Calculated properties

1. aqueous conversion of [Bi(C6H4O7)(H2O)3]⁻ (distorted pentagonal pyramidal, singlet, ligand bound by 1 alcohol O and 2 carboxyl O) to [Bi(C6H4O7)(H2O)2]⁻ (square pyramidal, singlet, ligand bound by 1 alcohol O and 2 carboxyl O), balanced by liquid water; ligand, in any protonation state: citrate: r²SCAN-D4/SMD//B3LYP-D4 with no outer waters (remark: not checked against measurements) standard Gibbs energy change at 25 °C -6.6 kJ/mol
2. aqueous conversion of [Ga(C8H4O4)(H2O)4]⁺ (octahedral, singlet, ligand bound by 2 carboxyl O) to [Ga(C8H5O4)(OH)(H2O)4]⁺ (octahedral, singlet, ligand bound by 1 carboxyl O, protonated at carboxyl O), balanced by liquid water; ligand, in any protonation state: phthalate: PBE0-D3(BJ)/SMD//B3LYP-D4 with no outer waters (remark: not checked against measurements) standard Gibbs energy change at 25 °C 4.8 kJ/mol
3. the aqueous conversion of [Hf(C5H9NO2)(OH)4(H2O)] (octahedral, singlet, ligand bound by 1 carboxyl O, protonated at amine N) to [Hf(C5H8NO2)(OH)3(H2O)2] (pentagonal bipyramidal, singlet, ligand bound by 1 amine N and 1 carboxyl O), balanced by liquid water; ligand, in any protonation state: L-prolinate: PBE0-D3(BJ)/SMD//B3LYP-D4 with no outer waters (remark: not checked against measurements) standard Gibbs energy change at 25 °C 20.5 kJ/mol
4. aqueous conversion of [Co(C4H5O6)(H2O)4]²⁺ (octahedral, singlet, ligand bound by 1 alcohol OH and 1 carboxyl O, protonated at alcohol O, carboxyl O and coordinated alcohol O) to [Co(C4H5O6)(H2O)5]²⁺ (octahedral, singlet, ligand bound by 1 carboxyl O, protonated at alcohol O ×2 and carboxyl O), balanced by liquid water; ligand, in any protonation state: L-tartrate: PBE0-D3(BJ)/SMD//B3LYP-D4 with no outer waters (remark: not checked against measurements) standard Gibbs energy change at 25 °C 16.9 kJ/mol
5. the aqueous conversion of [CuF4(H2O)2]⁻ (octahedral, triplet) to [CuF4(H2O)]⁻ (square pyramidal, singlet), balanced by liquid water: ωB97M-V/SMD//B3LYP-D4 with no outer waters (remark: not checked against measurements) standard Gibbs energy change at 25 °C -1.7 kJ/mol